First-principles data

| compound | space group | method | result |
|---|---|---|---|
| Cu3Co3Te8 | R-3m | r2SCAN | electrons per atom (filled shells, Te 5p) 4.3; band centre from the Fermi level (filled shells, Te 5p) -3.51 eV |
| Li5OsO6 | C2/m | r2SCAN | electrons per atom (filled shells, Os 5d) 4.8; band centre from the valence band top (filled shells, Os 5d) -6.48 eV; electrons per atom (filled shells, O 2p) 5.0; band centre from the valence band top (filled shells, O 2p) -3.57 eV |
| Pt2As | P63/mmc | r2SCAN | electrons per atom (filled shells, Pt 5d) 8.8; band centre from the Fermi level (filled shells, Pt 5d) -3.22 eV; electrons per atom (filled shells, As 4s) 1.7; band centre from the Fermi level (filled shells, As 4s) -11.89 eV; electrons per atom (filled shells, As 4p) 3.3; band centre from the Fermi level (filled shells, As 4p) -4.89 eV |
| CuHg2InS4 | Pmn21, No. 31 | r2SCAN | electrons per atom (filled shells, In 5p) 1.5; electrons per atom (filled shells, S 3p) 4.9; band centre from the Fermi level (filled shells, S 3p) -3.51 eV |
| Ba2Pt4Sb3As | P-4m2, No. 115 | r2SCAN | electrons per atom (filled shells, Sb 5p) 3.6; band centre from the Fermi level (filled shells, Sb 5p) -3.66 eV; electrons per atom (filled shells, As 4s) 1.8; band centre from the Fermi level (filled shells, As 4s) -11.07 eV; electrons per atom (filled shells, As 4p) 3.7; band centre from the Fermi level (filled shells, As 4p) -3.70 eV |
| DyCd2 | P6/mmm | r2SCAN | electrons per atom (filled shells, Dy 5d) 2.6; band centre from the Fermi level (filled shells, Dy 5d) -1.74 eV; electrons per atom (filled shells, Cd 4d) 9.9; band centre from the Fermi level (filled shells, Cd 4d) -9.05 eV |
| Li2Au2GaGe | P-6m2 | r2SCAN | electrons per atom (filled shells, Au 5d) 9.6; band centre from the Fermi level (filled shells, Au 5d) -5.22 eV; electrons per atom (filled shells, Ga 4s) 1.5; band centre from the Fermi level (filled shells, Ga 4s) -6.43 eV; electrons per atom (filled shells, Ga 4p) 2.4; band centre from the Fermi level (filled shells, Ga 4p) -3.37 eV |
| Y2NiIr | Amm2 | r2SCAN | electrons per atom (filled shells, Y 4d) 2.0; band centre from the Fermi level (filled shells, Y 4d) -2.35 eV; electrons per atom (filled shells, Ni 3d) 8.9; band centre from the Fermi level (filled shells, Ni 3d) -1.76 eV; electrons per atom (filled shells, Ir 5d) 8.2; band centre from the Fermi level (filled shells, Ir 5d) -2.65 eV |